O_i near the a-HfO2/a-Al2O3 interface, layer: amorphous Al2O3, distance from interface 1: 5.5 Å, bonded atoms: 1 Al + 1 O (charge +1), 3 Al (charge -2) / HISS (remark: one site in one model; shallow levels aren't counted) / q(EF = E_VBM), a-HfO2: 1 e / q(EF = E_CBM), a-HfO2: -2 e
O vacancy with extra NH, near the a-HfO2/a-SiO2 interface, depth in a-HfO2 = 0.3 Å, relative to interface 1 / HSE06 (remark: one site in one model; shallow levels aren't counted; includes a wider rearrangement of the stack) / q(EF = E_VBM), a-HfO2: 2 e / q(EF = E_CBM), a-HfO2: -2 e